According to r²SCAN-D4//ωB97X-D3(BJ), gaseous Mn(MeCp)(CO)2 (name: dicarbonyl(methylcyclopentadienyl)manganese) (remark: not checked against measurements; a ground state's spin is unsure) has a vertical ionization energy of 7.10 eV, a vertical electron affinity of 1.15 eV and an adiabatic electron affinity of 1.57 eV. According to rev-vdW-DF2, ligand dissociation (Al(N(CH3)2)3Cl* → Al(N(CH3)2)2Cl* + N(CH3)2*) on the Al/Sc termination of Al3Sc(111) (remark: this method missed its lab check) has an activation barrier from the adsorbed reactant of 0.63 eV. According to LAK on r²SCAN geometries, an In atom (bonded to 5 O; 3.59 Å from the defect) at an O vacancy holding two H (charge +2; as one H on metal and a hydroxyl; the missing O was bonded to 3 In and 1 Zn; nearest metals In at 2.0 Å, In at 2.5 Å, In at 2.6 Å, Zn at 2.6 Å and In at 3.6 Å) in amorphous In-Ga-Zn-O (In:Ga:Zn = 5:1:3) (remark: such values missed their lab check, which had only other elements; a learned potential made the glass; the sign means little, as η is near 1) has a quadrupole coupling C_Q of ¹¹⁵In of 184 MHz. At the HSE06 on r²SCAN geometries level, an O atom (bonded to 2 In, 1 Ga and 1 Zn at 1.88 to 2.15 Å) in amorphous In-Ga-Zn oxide (In:Ga:Zn = 10:1:1) (defect-free, quenched sample 4) (remark: such values missed their lab check; a learned potential made the glass) shows a quadrupole coupling C_Q of ¹⁷O of 2.57 MHz. At the transition-state theory on r²SCAN+rVV10 level, the reaction tBuCOOH → O2CtBu* + H* (by O-H scission; tBuCOOH = pivalic acid) on clean Ru(0001) (1.01 nm² slab cell, gas phase at 10 Pa) (remark: this method missed its lab check on sticking probabilities; assumes that the H is carried off) shows a log10 of the net rate per site in s⁻¹, ignoring competing reactions (150 °C) of 4.4, a log10 of the net rate per site in s⁻¹, ignoring competing reactions (250 °C) of 4.4, a log10 of the net rate per site in s⁻¹, ignoring competing reactions (350 °C) of 4.3 and a log10 of the net rate per site in s⁻¹, ignoring competing reactions (450 °C) of 4.3. According to ωB97M-V/SMD//B3LYP-D4, the aqueous cleavage of the Si-N bond of Si(NHSiH3)2F-NHSiH3 (a cluster model of silicon nitride) by water (helped by NH4⁺) (microsolvated by 3 extra waters, 1 mol/L etchant, associative route) (remark: this method missed its lab check; ωB97M-V's Si-N barriers are far below those from measured etch rates) has a Gibbs energy barrier at 25 °C (largest rise from the reactants or any minimum reached first) of 69.3 kJ/mol, a log10 of the Eyring rate per bond in s⁻¹ (25 °C, 1 mol/L of etchant) of 0.7 and a log10 of the second-order Eyring rate constant per bond in L mol⁻¹ s⁻¹ (25 °C, dilute limit) of 0.7. At the DFT (PBEsol) level, cubic LaIn3 (space group Pm-3m) (r2SCAN-relaxed structure) shows a mean Fermi velocity of 8.03 ×10⁵ m/s. According to PBE0-D3(BJ), the gas-phase reaction AlH2(CH3) → AlH(CH3) + H (remark: not checked against measurements) has a reaction enthalpy at 298 K of 334.2 kJ/mol and a reaction entropy at 298 K and 1 bar of 110 J/(mol K).